DFT results

transition-state theory on RPBE//r2SCAN+rVV10 run on α-cristobalite SiO2(101) with 4.9 F per nm², etch step (*O)SiF3 + F(g) → *O• + SiF4(g) (F• breaking the last Si-O back bond, from the Si side; once the site has reacted with 2 HF), 1.63 nm² cell (remark: r2SCAN+rVV10 missed its lab check on barriers; a barrierless path may exist; semilocal DFT tends to lower or remove radicals' barriers) finished: log10 of the reaction rate per free site (s⁻¹) from the gas at 1 Torr and 25 °C = 2.8, log10 of the reaction rate per free site (s⁻¹) from the gas at 1 Torr and 250 °C = 3.4, log10 of the reaction rate per free site (s⁻¹) from the gas at 1 Torr and 600 °C = 3.7
PBEsol on rescaled r2SCAN geometries run on Al3Hf (I4/mmm), freestanding [100]-oriented nanowire, 0.47 nm in diameter,, Al3Ti-type (D022), 4 atoms per axial period, composition Al3Hf, 300 K, transport along the wire (remark: not checked against measurements; functionals differ widely on its moments) finished: ballistic conductance at E − EF = -0.2 eV = 3.75 G₀, ballistic conductance at E − EF = -0.1 eV = 3.65 G₀, ballistic conductance at E − EF = +0.1 eV = 2.68 G₀, ballistic conductance at E − EF = +0.2 eV = 1.64 G₀
r2SCAN+rVV10 run on fluorinated anatase TiO2(001), with 4.7 terminal F per nm², after replacing 0.8 O per nm² by 2 F each, 1.28 nm² cell (remark: a rebuilt layer, which a real surface needn't reach) finished: energy of the highest occupied electronic state in the slab's upper half, with the vacuum level at zero = -8.91 eV, vacuum-referenced CBM projected on the upper half of the slab = -6.10 eV
LAK on r2SCAN geometries run on amorphous In-Ga-O with In:Ga = 1:2, O atom (bonded to 2 In and 2 Ga; 2.58 Å from the defect) at an O vacancy (charge +2; the missing O was bonded to 1 In and 2 Ga; nearest metals Ga at 2.1 Å, Ga at 2.2 Å, In at 2.9 Å, In at 3.3 Å and Ga at 3.4 Å) (remark: such values missed their lab check; a learned potential made the glass) finished: C_Q (e²qQ/h) of ¹⁷O = 3.78 MHz
HSE06 run on monoclinic HfO2 (P21/c), Ba on Hf's site next to Ta on Hf's site, in its lowest form at each charge (remark: the supercell may bias an open shell's anisotropy; not checked against measurements) finished: change in formation energy per unit tensile biaxial strain in the (001) plane for charge state -2 with the Fermi level at the valence band maximum = -407 meV/%, dE_f/dε (uniaxial stress ∥ [100], tensile ε > 0, q = -2, EF = E_VBM) = -188 meV/%
HSE06 run on an N vacancy near the interface of pseudomorphic Al0.5Ga0.5N on GaN(0001), 3.6 Å into the GaN from interface 2, the N face, (000-1), of GaN against Al0.5Ga0.5N, at a site bonded to 4 Ga (remark: one site in one model; shallow levels aren't counted) finished: stable defect charge at EF − EV = 0, with EV that of GaN = 3 e, stable charge q at the GaN conduction-band edge Fermi level position = -1 e
r2SCAN run on RhAl (Pm-3m), [110] tensile deformation with full transverse and shear relaxation (remark: past the first instability in r2SCAN) finished: strain energy at 25% tensile strain = 465.2 meV atom⁻¹, strain energy at 27.5% tensile strain = 530.2 meV atom⁻¹, strain energy at 30% tensile strain = 593.7 meV atom⁻¹
r2SCAN run on amorphous Ga-Zn-O with Ga:Zn = 5:1, O atom (bonded to 3 Ga; 1.57 Å from the defect) at interstitial H (charge +1; as a hydroxyl; nearest metals Ga at 2.5 Å, Ga at 2.6 Å, Ga at 2.6 Å, Ga at 2.7 Å and Ga at 3.3 Å) (remark: not checked against measurements; a learned potential made the glass; includes a lasting rearrangement of the glass; without the cell's charged background, about 0.2 eV higher per unit of positive charge; with the core hole its sign may differ) finished: initial-state chemical shift of the O 1s binding energy from its mean in the defect-free film = -0.05 eV, defect-induced initial-state shift in the O 1s binding energy of the same atom = 0.08 eV
TASK run on an O vacancy near the interface of Si2N2O on Si(001), 1.9 Å into the amorphous Si2N2O from interface 1, at a site bonded to 2 Si (remark: one site in one model; the same calculation in HSE06 missed its lab check) finished: effective correlation energy U (negative for negative-U behavior), charge state +1 = -2.60 eV
r2SCAN+rVV10 run on Zn-Ge co-doped wurtzite AlN with 25% Zn and 25% Ge on the cation sites, zero stress, single Al24Zn12Ge12N48 SQS, homogeneous polarization switching via the nonpolar h-BN-like phase finished: saddle-point volume per cation site = 20.84 Å3, transition-state c/a ratio = 1.332, calculated E_gap (at the transition state) = 1.00 eV
HSE06 on r2SCAN geometries run on amorphous indium gallium zinc oxide with an atomic ratio of In:Ga:Zn = 5:1:6, O atom (bonded to 4 Zn; 2.79 Å from the defect) at an O vacancy holding one H (charge +1; as H on metal; the missing O was bonded to 2 In and 2 Zn; nearest metals In at 1.8 Å, In at 2.1 Å, Zn at 2.4 Å, Zn at 2.7 Å and Zn at 2.9 Å) (remark: such values missed their lab check; a learned potential made the glass; includes a lasting rearrangement of the glass) finished: C_Q (e²qQ/h) of ¹⁷O = 1.85 MHz
rev-vdW-DF2 run on a-Al2O3 surface at a coverage of 7.2 OH/nm², band of the symmetric Si-C stretch of CH3 bonded to Si (mixed with the Al-O stretch of O bonded to Al and Si; one mode per cell) at the reacting site after the step O-H* + SiMe3(NMe2) → O-SiMe3* + HNMe2, computational cell 1.1 nm² in area (remark: such values missed their lab check in r2SCAN+rVV10; one small patch, and a learned potential made the glass; the product may have lower forms) finished: harm. freq. = 634 cm^-1